First-principles data

gaseous CuBr⁻ (doublet, anion of: copper monobromide) was studied in ωB97X-D3(BJ), where its Cu-Br distance equals 2.354 Å.